Calculated properties

Crystal; Symmetry; System; Functional; Remark; Surface energy [J/m²]; experiment
delafossite AuAlO2 (11-20) surface; R-3m, No. 166; 8.7 Å thin film; MACE-MPA-0 (machine-learned potential); -; 1.12; -
InAlN2 (110) surface; I-42d, No. 122; 5.0 Å thin film; PBE+rVV10L; doubtful: it includes the strain energy of another functional's geometry; 2.00; -
TiNbGe4 (110) surface; F222, No. 22; 8.6 Å thin film; GGA-PBEsol; -; 2.00; -
FeB-type TiSi (100) surface; -; 16.1 Å thin film; GGA-PBEsol; -; 2.60; -
TaNbB2 (010) surface; Amm2, No. 38; 4.9 Å thin film; GGA-PBEsol; -; 4.27; -
WMo3 (0001) surface; R-3m, No. 166; 4.6 Å thin film; MACE-MPA-0 (machine-learned potential); -; 3.25; -
nisbite (NiSb2); -; (010) slab, 12.7 Å thin film; r²SCAN; doubtful: it includes the strain energy of another functional's geometry; 0.84; -
low cristobalite (SiO2); -; (100) slab, 10.2 Å thin film; non-SCC DFTB (tight binding); -; 1.10; SiO2 (phase not stated): mean surface energy 0.287 J/m² (surface free energy in vacuo)
ZnSiO3 (001) surface; C2/m, No. 12; 11.0 Å thin film; GGA-PBEsol; -; 0.76; -
LiMgPtSn; F-43m; (110) surface, 4.5 Å film; SevenNet-l3i5 (machine-learned potential); -; 0.61; -
L12 Fe3Ni (111) surface; Pm-3m, No. 221; 8.3 Å thin film; CHGNet 0.3.0 (machine-learned potential); -; 1.07; -
wurtzite CdTe (10-10) surface; P63mc, No. 186; 15.9 Å thin film; r²SCAN; doubtful: it includes the strain energy of another functional's geometry; 0.24; -